| formula | space group | case | theory | volume [Å³/atom] |
|---|---|---|---|---|
| Ta2Nb3V | R-3m | - | PET-OMAD-S (machine-learned potential) | 17.2 |
| TiV4W | F-43m | -2% isotropic strain within the (001) plane | TM | 14.1 |
| NbMnCoGa | F-43m | - | SG4 | 12.7 |
| Ga3AlNAs3 | Pmm2 | - | rev-vdW-DF2 | 19.9 |